Computed values

1. LaAuIn (Pnma): BEEF-vdW calculated band gap 0.0 eV
2. BaGaP2O8 (C2/m), S substituting for P, 1 in 8: HSE06 (remark: doubtful: the average over energy may be far from the value at the Fermi level itself, and can even change the other way) density of states within about 0.4 eV of the Fermi level 0.397 states/eV per atom
3. RuRhAl2 (Fm-3m), neutral V(Rh) center, 32-atom supercell, elemental reference states: HSE06 (remark: doubtful: it includes the strain energy of another functional's geometry) formation energy 3.7 eV
4. ordered CaS0.8Se0.2 (C2/m), (010) face, 8.0 Å thick: r2SCAN electron affinity 2.0 eV
5. Cu2InAlS2Se2 (C2), (100) face, 13.8 Å thick: r2SCAN+SOC (remark: doubtful: it includes the strain energy of another functional's geometry) surface energy 0.9 J/m2
6. BaCdOSe (P63mc): r2SCAN lattice constant a 4.308 Å, lattice constant c 12.67 Å
7. chalcopyrite zinc germanium diarsenide (I-42d), Cr(Ge) center, 1 of 8 replaced: LDA net spin moment of the cell 2 μB, largest spin moment on one atom 2.372 μB
8. SrIr2In2 (I4/mmm): SevenNet-l3i5 (machine-learned potential) (remark: without LO-TO splitting) highest zone-center phonon frequency 185 cm-1
9. AuCuSeS3 (P21/m): r2SCAN lattice constant a 4.627 Å, lattice constant b 6.935 Å, lattice constant c 7.744 Å, β of the conventional cell 96.62 °
10. TaSnSSe3 (Pm): LDA (remark: doubtful: it includes the strain energy of another functional's geometry) formation energy -0.6 eV/atom
11. Nb2Co2Al (C2/m): HLE17 calculated band gap 0.0 eV
12. Sr4SiGe3F4 (Pm): HSE06 volume 21 Å³/atom
13. ZnO (F-43m), Pb substituting for Zn, 6.25% Pb: PBEsol calculated widest gap near the Fermi level 1.270 eV, calculated gap between filled and empty levels 1.270 eV; vs measured: undoped ZnO (zinc blende, F-43m): band gap 3.27 eV
14. strontium dioxide (Cmcm), (100) face, 5.2 Å thick: LDA electron affinity 0.6 eV
15. CsMnAs (P4/nmm), Al(Mn) center, 1 of 8 replaced: SOGGA11 (remark: doubtful: the cell's symmetry or starting geometry may have kept it from a lower structure) density of states within about 0.4 eV of the Fermi level 0.319 states/eV per atom, spin polarisation near the Fermi level 0.52 %, net spin moment of the cell 4.867 μB
16. SnGe15 (Amm2), neutral Ge vacancy (site 7 of 11), 32-atom cell, Sn-rich: BEEF-vdW (remark: doubtful: it includes the strain energy of another functional's geometry) formation energy 0.8 eV
17. Ti4CuNi7Al4 (P-43m): EAM (force field) shear modulus (Hill average) 21.16 GPa, Young's modulus (Hill average) 59.42 GPa, highest zone-centre vibration of the computed cell 312.0 cm⁻¹, energy of mixing from TiCu2Al and TiNi2Al in the Fm-3m structure 0.070 meV/atom, Poisson's ratio (Hill average) 0.404
18. 2H-barium nickel trioxide (P63/mmc), Sc(Ba) center, 1 of 6 replaced: PBEsol substitution energy 0.1 eV
19. Cd2Hg2STe3 (Cm), (010) face, 9.0 Å thick: PBEsol surface energy 0.2 J/m2
20. In3GaSe2S2 (Pm), P(S) center (site 1 of 4), 1 of 8 replaced: rVV10 calculated gap between filled and empty levels 0.000 eV
21. SrCaSi (P31m), neutral Ca-on-Sr antisite, 27-atom cell: r2SCAN calculated gap between filled and empty levels 0.022 eV
22. Nb2FePtSn2 (I-42d): HSE06 elastic constant C44 72.60 GPa, Poisson's ratio (Hill average) 0.318, longitudinal speed of sound in a polycrystal 5.277 km/s, transverse speed of sound in a polycrystal 2.726 km/s, elastic Debye temperature 343.0 K
23. Mn2Au3Al (P4mm): PBEsol density of states within about 0.4 eV of the Fermi level 0.572 states/eV per atom, spin polarisation near the Fermi level -44.98 %, largest spin moment on one atom 3.940 μB
24. CoAuIn3 (P3m1), neutral Au interstitial, 30-atom cell: r2SCAN (remark: doubtful: the average over energy may be far from the value at the Fermi level itself, and can even change the other way) density of states within about 0.4 eV of the Fermi level 0.392 states/eV per atom
25. Mg4NiAu2 (R-3m): PBEsol (remark: without LO-TO splitting) highest zone-center phonon frequency 286 cm-1
26. Cd4MnS4Se (I-4), (100) surface, 4.6 Å film: r2SCAN surface energy 0.7 J/m2
27. Ti4Rh8Ni3Pd (I4/mmm): PET-OMat-S (machine-learned potential) shear modulus (Hill average) 104.7 GPa, Young's modulus (Hill average) 269.3 GPa, highest zone-centre vibration of the computed cell 245.5 cm⁻¹, energy of mixing from TiRh2Ni and TiRh2Pd in the P4/mmm structure 3.839 meV/atom, Poisson's ratio (Hill average) 0.286, longitudinal speed of sound in a polycrystal 5.964 km/s
28. tungsten digermanide (I4/mmm): revTPSS density of states within about 0.4 eV of the Fermi level 0.260 states/eV per atom
29. Y2ScTi3Pt3 (Amm2): r2SCAN formation energy -0.9 eV/atom
30. Cu2CdGeSe2Te2 (Fmm2): PET-MAD-S 1.6 (machine-learned potential) shear modulus (Hill average) 20.38 GPa, Young's modulus (Hill average) 54.31 GPa, Poisson's ratio (Hill average) 0.333
31. pyrite-type platinum dinitride, Nb(Pt) center, 1 of 8 replaced: r2SCAN-L calculated gap between filled and empty levels 0.174 eV
32. Si8C7Ge (Amm2): r2SCAN lattice constant a 6.385 Å, lattice constant b 6.373 Å, lattice constant c 8.983 Å